With r2SCAN, we obtain for a Ga atom (bonded to 4 O; 3.53 Å from the defect) at an O vacancy holding two H (charge 0; as two H on metals; the missing O was bonded to 3 Ga; nearest metals Ga at 1.8 Å, Ga at 2.0 Å, Ga at 2.4 Å, Ga at 2.8 Å and Zn at 3.2 Å) in amorphous InGaZnO_x (In/Ga/Zn molar ratio 1/4/1) (remark: such values missed their lab check; a learned potential made the glass) a ⁷¹Ga quadrupole coupling C_Q (eQV_zz/h) of 24.3 MHz and an EFG asymmetry parameter η of 0.61.

With r2SCAN, we obtain for a Ga atom (with a share of the trapped electrons; neighbours O at 1.87, 1.92 and 1.92 Å; nearest metal Zn at 2.56 Å; 1.68 Å from the defect) at an O vacancy (charge 0; the missing O was bonded to 1 In, 1 Ga and 2 Zn; nearest metals Ga at 1.7 Å, Zn at 1.7 Å, Zn at 1.9 Å, In at 2.8 Å and Ga at 3.5 Å) in amorphous InGaZnO_x (In/Ga/Zn molar ratio 1/3/6) (remark: such values missed their lab check; a learned potential made the glass; the sign means little, as η is near 1) a ⁷¹Ga quadrupole coupling C_Q (eQV_zz/h) of 18.5 MHz and an EFG asymmetry parameter η of 0.95.